First-principles data

Calculations on lanthanum gallium oxide in Imma, no. 74 (+1.5% [001] uniaxial strain) with MACE-MPA-0+D3(BJ) (machine-learned potential) yield an energy relative to the unstrained cell of 2.157 meV/atom and a uniaxial stress, positive in tension of 3.892 GPa.
With PET-MAD-S 1.6 (machine-learned potential), we obtain for BaCaPd2Si2 in Pmm2, no. 25 a volume of 23.7 Å³/atom.
With r²SCAN, we obtain for HfGeSi2O8 in Pmmm, no. 47 (pressure: 10 GPa) a hole mass (harmonic mean over directions) of 1.622 m_e.
With GFN1-xTB (tight binding), we obtain for CaF2-type nickel disilicide (-0.75% [110] uniaxial strain) an energy relative to the unstrained cell of -1.048 meV/atom and a uniaxial stress, positive in tension of 1.070 GPa.
With GGA-PBE, we obtain for PbMgFeH6 in F-43m, no. 216 a theoretical band gap of 0.68 eV.
With GGA-PBEsol, we obtain for Zn4SeTe3 in Pmm2, no. 25 a density of 5.668 g/cm³, a mean distance to the nearest neighbour of 2.539 Å, a lattice constant a of 4.222 Å, a lattice constant b of 8.448 Å, a lattice constant c of 5.941 Å and a mean distance from the Zn site to its 4 nearest neighbours of 2.583 Å.
With PET-OMat-S (machine-learned potential), we obtain for NbOTe in Pmn21, no. 31 a lowest optical phonon at the zone centre (negative if imaginary) of 68.93 cm⁻¹.
With GGA-PBEsol, we obtain for Mg2SnSiN4 in I-4, no. 82 ((001) biaxial strain, ε∥ = +2%, ε⊥ = 0) a theoretical smallest direct gap of 2.221 eV.